DFT results

Q: What does GGA-PBEsol give for BiTeS in C2/m?
A: The shortest distance from S to its first shell of neighbours is 2.688 Å and the longest distance from S to its first shell of neighbours is 2.999 Å.

Task: estimate the GGA-PBEsol result for SnHg2TeSSe in P21.
Answer: shortest distance from S to its first shell of neighbours 2.481 Å and longest distance from S to its first shell of neighbours 2.655 Å

Task: estimate the HSE06+D3 result for SbSBr in C2/m.
Answer: shortest distance from S to its first shell of neighbours 2.459 Å and longest distance from S to its first shell of neighbours 2.655 Å

Task: estimate the r²SCAN result for La3Tl3S3TeSe2 in Cm.
Answer: shortest distance from S to its first shell of neighbours 2.855 Å and longest distance from S to its first shell of neighbours 2.898 Å